LDA gives Ca$_{2}$CdSe$_{2}$F$_{2}$ [P$\bar{4}$m2] a cell volume per atom of 18.8 Å³ per atom.
EAM (force field) gives the W-Pt-Cu compound WPt$_{2}$Cu [P4/mmm] (+0.75% biaxial strain in the (100) plane) (remark: without LO-TO splitting) a highest Γ-point phonon frequency of 197 cm⁻¹.